Simulation summary

formula  space group  system  theory  remark  result
gas-phase protolysis PtH(CH3)2Cp + H2 → PtH2(CH3)Cp + CH4  -  -  CCSD(T)//ωB97X-D3(BJ)  the same calculation in ωB97M-V missed its lab check on transition metals' reaction enthalpies  ΔH of reaction at 298 K -75.2 kJ mol⁻¹
gas-phase dissociation LaCl2(OEt)⁺ → LaCl(OEt)⁺ + Cl  -  -  ωB97M-V//ωB97X-D3(BJ)  not checked against measurements  E_diss at 0 K 1.39 eV
p(2×2) buckled-dimer reconstruction of clean Ge(100)  -  band of the C-C stretch of CH3 bonded to C (mixed with the rock of CH3 bonded to N; the highest in wavenumber of 3 such; one mode per cell) at the reacting site after the step Hf(NEtMe)4 → Hf(NEtMe)3* + NEtMe*, cell area 1.3 nm²  rev-vdW-DF2  not checked against measurements; the product may have lower forms  infrared intensity per cell for polarization perpendicular to the surface 0.0 km/mol
amorphous indium gallium zinc oxide with an atomic ratio of In:Ga:Zn = 1:1:2  -  Zn atom (with a share of the trapped electrons; neighbours O at 1.98, 2.00 and 2.22 Å; nearest metal In at 2.67 Å; 1.42 Å from the defect) at an O vacancy with one H 3.7 Å away (charge -1; as H on metal; the missing O was bonded to 2 Ga and 1 Zn; the metals nearest to the vacant site are Zn at 1.4 Å, In at 1.9 Å, Zn at 2.3 Å, Ga at 3.0 Å and Zn at 3.3 Å)  LAK on r2SCAN geometries  such values missed their lab check; a learned potential made the glass; metals trap two of the electrons, and in HSE06 such forms are almost never as stable as charge +1  ⁶⁷Zn quadrupolar coupling constant C_Q 16.8 MHz; quadrupolar asymmetry 0.61
bare, unpassivated (001) surface of the C54 polymorph of TiSi2  -  C atom (bonded to 2 Si and 3 Ti of the surface) of reacted CF (split into C (on Si and Ti) and F (on Ti)), surface coverage 0.64 nm⁻²  r2SCAN+rVV10  the thin slab distorts; the surface is metastable, as it has a lower form; other products may be lower  shortest C(adsorbate)–Si(surface) bond length 1.77 Å; maximum C–Si bond distance to the substrate 1.78 Å; shortest C(adsorbate)–Ti(surface) bond length 2.25 Å; maximum C–Ti bond distance to the substrate 2.47 Å; vertical position with respect to the top non-H surface atom prior to adsorption 0.4 Å
Si(001)-(2×1) surface terminated with hydrogen except at the reaction site  -  band of the Ge-H stretch of GeH bonded to Ge and two Si (one mode per cell) at the reacting site after the step NH3(g) → NH2* + H* (at the two atoms of one dimer (bare Ge and bare Ge)), cell area 2.4 nm²  r2SCAN+rVV10  not checked against measurements; the product may have lower forms  infrared intensity per cell for polarization perpendicular to the surface 23 km/mol
missing O atom near the interface of amorphous La2O3 with amorphous SiO2  -  z = 3.1 Å into a-La2O3 (z = 0 at interface 1), bonding neighbors: 4 La  HSE06  one site in one model  M_tot (spin) for charge state +2 0.00 Bohr magnetons; smallest La-La interatomic distance across the vacant site (charge state +2) 4.10 Å
4H-SiC  -  Ti(Si)–O(C) pair, ground-state configuration in each charge state  r²SCAN  not checked against measurements  P_min (q = +1, E_F at VBM), lowest principal value of the elastic dipole tensor P_ij (P > 0 for expansion) -4.2 eV; middle eigenvalue of the elastic dipole tensor, charge state +1, E_F at the valence band maximum (positive for lattice expansion) 7.9 eV; largest principal value of the elastic dipole tensor in charge state +1 with the Fermi level at the VBM (positive for lattice expansion) 12.8 eV
H interstitial defect near the Al2O3–Al0.25Ga0.75N(0001) interface  -  2.4 Å into the Al0.25Ga0.75N from interface 2, the N face, (000-1), of Al0.25Ga0.75N against Al2O3, bonded to 1 N at charge +1, bonded to 2 Al + 1 Ga at charge -1  HSE06  one site in one model; this method missed its lab check; includes rebonding  mass-weighted distortion ΔQ (+1/-1) 5.5 amu^½ Å
wurtzite GaN  -  Be(i)–Be(Ga) pair, charge +1, Cs symmetry, local vibrational mode: the 3rd highest of 10  r²SCAN  may lie within the host's longitudinal optical band  fractional contribution to the mode's kinetic energy from the defect beryllium atom whose nearest nitrogen neighbour is further away 0.42; normalized kinetic energy distribution (KED) weight in the mode for a neighboring N atom 1.59 Å away from the defect's Be 0.23; normalized kinetic energy distribution (KED) weight in the mode for a neighboring N atom 1.68 Å away from the defect's Be 0.10; fraction of the mode's kinetic energy on the defect Be atom that is closer to its nearest N 0.06; normalized kinetic energy distribution (KED) weight in the mode for a neighboring N atom 1.79 Å away from the defect's Be 0.02; displacement angle θ from the c axis (defect Be with the longer nearest-N distance) 41 degrees
thermal ALD of CuAl2 on Al/Cu-terminated θ-CuAl2(101) from Cu(P(CH3)3)Cp, then Al(CH3)2Cl, then H2  -  doses: 10 Pa for 2 s then 100 Pa for 10 s then 100 Pa for 10 s, with 5 s purges  a mean-field microkinetic model on RPBE//rev-vdW-DF2 (worse than guessing on published processes)  this model missed its lab check; the precursor already loosens a ligand as it lands; the model has no sink for the precursor's carbon, so any that stays limits growth; saturation is unsure, as dense layers rebuild the surface; no growth of CuAl2, with solid C favoured; that may be false, as this functional puts deposition too far uphill  net Al atom uptake per ALD cycle at 200 °C 0.00 atoms/nm²; net Cu atom uptake per ALD cycle at 200 °C 0.026 atoms/nm²
m-ZrO2  -  Ag(Zr) center, charge -3, atom: O with 2 Zr at 1.95 to 2.05 Å and 1 Ag at 2.26 Å, 2.3 Å from the defect  r2SCAN ΔSCF  such values missed their lab check  O 1s XPS chemical shift vs. the equivalent site in the defect-free crystal -1.09 eV; O 1s XPS chemical shift vs. the mean of all oxygen sites in the defect-free crystal -1.31 eV; initial-state term of ΔE_B(O 1s) (defective minus perfect crystal, same site) -0.96 eV; core-hole screening component of the oxygen 1s XPS chemical shift vs. the same crystallographic site in the defect-free crystal -0.13 eV
AlGa7As8  F-43m, #216  Ta(Al) center, chemically ordered alloy  HSE06  -  nearest-neighbor Ta-As distance (charge state +2) 2.47 Å; tantalum displacement from the lattice site in the +2 charge state 0.06 Å; nearest-neighbor Ta-As distance (charge state 0) 2.51 Å; tantalum displacement from the lattice site in the 0 charge state 0.00 Å
EtSH adsorbed on bare rutile GeO2(110)  -  non-dissociative adsorption, θ = 0.93 nm⁻²  ωB97M-V//r2SCAN+rVV10  not checked against measurements; depends on the slab's thickness  E_ads (negative for stable adsorption) -1.58 eV
interstitial Cl in amorphous Ga-Zn oxide (Ga:Zn = 5:1)  -  mean over sites  HISS  a learned potential made the glass; not checked against measurements; a lower hop is often missed; one hop doesn't show how mobile it is  minimum hopping barrier E_b of Cl in charge state -1 1.35 eV
amorphous indium gallium zinc oxide with an atomic ratio of In:Ga:Zn = 2:1:1  -  In atom (bonded to 6 O at 2.14 to 2.33 Å), quenched sample no. 8, free of defects  r2SCAN with semicore states  such values missed their lab check, which had only other elements; a learned potential made the glass  QCC C_Q for In-115 231 MHz
zircon-type ZrSiO4  -  Y(Zr)–F(O) pair, ground-state configuration in each charge state  HSEsol  not checked against measurements  trace of the relaxation volume tensor for q = +1, E_F at the VBM 8.7 Å^3; relaxation volume at charge +1, Fermi level at the bottom of the conduction band 12.8 Å^3
SiCl4 adsorbed on Si-terminated IrSi(011) (axes b < a < c) with 5.1 F per nm² adsorbed beforehand  -  surface cell area 1.57 nm²  r2SCAN+rVV10//rev-vdW-DF2  the same calculation in rev-vdW-DF2 missed its lab check on clean surfaces  adsorption energy (negative values indicate binding) -0.56 eV; coverage-induced change in adsorption energy from the clean surface (positive if weaker) -0.04 eV
low quartz (SiO2)  -  Ir(i) center, charge +3, atom: O with 2 Si at 1.71 to 1.72 Å and 1 Ir at 2.14 Å, 2.1 Å from the defect  HSE06 ΔSCF on r2SCAN geometries  such values missed their lab check  O 1s BE shift vs. pristine crystal 3.89 eV
the aqueous reaction H2O + SiH2(OH)2 → SiH(OH)3 + H2  -  undissociated molecules at 1 mol/L in pure water, no explicit solvent  LC-ωPBE-D3(BJ)/SMD//B3LYP-D4  checked against only a few measurements  ΔG at 25 °C -87.0 kJ mol⁻¹
amorphous Si2N2O terminated with 1.7 NH2, 3.4 OH and 3.4 NH groups per nm²  -  etch step (*O)2Si(OH)2 + H2O(g) + H2O(g) → (*O)Si(OH)3 + *OH + H2O(g) (H2O breaking the Si-O back bond, with a second H2O as the proton's relay; once the site has reacted with 1 H2O), initial d(Si-O) = 1.61, 1.62, 1.64, 1.65 Å at the reacting Si, 1.65 Å bond broken, cell area 1.18 nm²  HSE06-D3(BJ)//r2SCAN+rVV10  not checked against measurements; a better way to the gas may need less; its edge-sharing tetrahedra may be unusually reactive; one patch of a glass that a learned potential made; one site of one small amorphous model; the reference surface relaxed to a lower form; the surface is metastable, as it has a lower form  energy required to desorb the volatile reaction product 0.40 eV
Mo_i in amorphous Al2SiO5  -  q = 0, cell-to-cell mean  r²SCAN  not checked against measurements; a learned potential made the glass; an electronic state is unsure; may be too low, as a lower state was found; a lower path may be missing  activation barrier for moving 10 Å from the ground-state site 2.27 eV
Si at the Σ11 symmetric tilt grain boundary of bcc W with boundary plane (332) and tilt axis [1-10]  -  area per solute atom of 0.94 nm²  r²SCAN  this method missed its lab check  solute binding energy at the most stable site relative to a substitutional site in bulk W, negative if bound -1.36 eV
Al(CH3CH(CH2)CH3)2(CH2CHCH2) adsorbed on Al-terminated Ni2Al3(10-11)  -  -  rev-vdW-DF2  this method missed its lab check on binding energies; some starts fell apart, so it may be short-lived  Gibbs free energy change on adsorption (harmonic) at 200 °C and 10 Pa -0.96 eV; Gibbs free energy change on adsorption (harmonic) at 300 °C and 10 Pa -0.64 eV; Gibbs free energy change on adsorption (harmonic) at 400 °C and 10 Pa -0.32 eV
uncovered (0001) face of ruthenium  -  band of the symmetric C-H stretch of CH3 bonded to three Ru (one mode per cell) at the reacting site after the step OMe* → O* + CH3* (earlier: OMe is adsorbed alone), cell area 1.0 nm²  GGA-PBEsol  such values missed their lab check in r2SCAN+rVV10; the product may have lower forms  harmonic frequency 2657 cm^-1
amorphous oxide of Ga and Zn in the atomic ratio 1:5  -  Ga atom (bonded to 4 O at 1.82 to 1.92 Å), quenched sample no. 7, free of defects  r2SCAN with semicore states  such values missed their lab check; a learned potential made the glass  nuclear quadrupole coupling constant C_Q of ⁷¹Ga 31.2 MHz
amorphous oxide of In and Zn in the atomic ratio 2:1  -  Zn atom (bonded to 4 O; 3.85 Å from the defect) at interstitial H (charge -1; as a hydroxyl; nearest metals Zn at 2.5 Å, In at 2.5 Å, Zn at 2.5 Å, In at 2.9 Å and Zn at 3.1 Å)  HSE06 on r2SCAN geometries  such values missed their lab check; a learned potential made the glass; it may ionize in a larger cell; metals trap two of the electrons, and in HSE06 such forms are almost never as stable as charge +1  ⁶⁷Zn quadrupolar coupling constant C_Q 35.1 MHz
bare (0001) surface of α-Al2O3  -  ordered monolayer of the phosphonic acid C7H9O3P (R-PO(OH)2 → RPO3H* + H*, R = benzyl, H* on a surface anion), 1-molecule cell, 2.56 molecules/nm²  rev-vdW-DF2  this kind of calculation missed its lab check; such changes were mostly too negative; protons moved, so the layer isn't quite the equation's product; includes a rearrangement of the surface  work function shift ΔΦ on coating (vacuum-level step, excluding band bending) -0.18 eV
uncovered, distorted (100) face of TaN in its cubic phase  -  Zr atom (bonded to 4 N, and to N of the surface) of intact adsorbed Zr(NEtMe)4, surface coverage 0.65 nm⁻²  PBEsol ΔSCF on r2SCAN+rVV10 geometries  not checked against measurements; the thin slab distorts; the surface is metastable, as it has a lower form; the slab is probably too thin, so it may be 0.4 eV off; less sure for a transition metal in a compound  core-level Zr 3d5/2 binding-energy shift (relative to Zr bonded to 4 N in gaseous Zr(NEtMe)4, after adding the adsorbate-free surface's work function) -1.07 eV
ZnGaInO4  P2/m, #10  Li(Zn)–Li(Zn) pair, no cation disorder, net spin moment per supercell 1 μB in charge state -1 and 0 μB in charge state -2  HSE06 + one-dimensional multiphonon theory  the pair isn't bound at some charges; from an extrapolated curve; other routes probably dominate; such values missed their lab check badly, and real capture can be far faster  hole-capture cross section of the -2 charge state at 300 K, direct multiphonon process 2e-15 cm²; hole-capture cross section of the -2 charge state at 150 K, direct multiphonon process 4.6e-15 cm²; hole-capture cross section of the -2 charge state at 450 K, direct multiphonon process 1.2e-15 cm²; nonradiative hole capture coefficient at 300 K, direct multiphonon emission, for a centre initially in charge state -2 1.6e-08 cm³/s; E_a of the hole-capture cross-section σ_p(T) around 300 K (initial charge state q = -2) -0.03 eV
parallel bilayer of CdI2-type ZnBr2 on HfSe2 sliding from AbC AbC to AbC BcA stacking  -  site letters run upward, cations lowercase and anions uppercase, layers constrained to equal in-plane lattice constants  rev-vdW-DF2  not checked against measurements; sensitive to the choice of valence shells  interlayer binding energy, AbC AbC stacking 16.13 meV Å⁻²; sliding energy barrier from AbC AbC stacking 18.78 meV per unit cell; sliding barrier per unit area out of AbC AbC stacking 1.552 meV Å⁻²; barrier to interlayer sliding from the AbC BcA stacking order 7.21 meV per unit cell; τ_max for interlayer sliding out of AbC AbC stacking 318 MPa
bixbyite In2O3  -  Te(O) center, charge +1, spin 1/2, about C1 symmetry, nucleus: O with 4 In at 2.17 to 2.26 Å, 3.51 Å from the atom with the most spin  PBEsol on HSE06 geometries  this charge is never the stable one  isotropic part of the ¹⁷O hyperfine tensor -32.6 MHz; anisotropic part b of the ¹⁷O hyperfine interaction (A∥ = a_iso + 2b) -4.90 MHz; nuclear quadrupole coupling constant of ¹⁷O 2.20 MHz; spin density integrated over the atom's Voronoi cell 0.039 electrons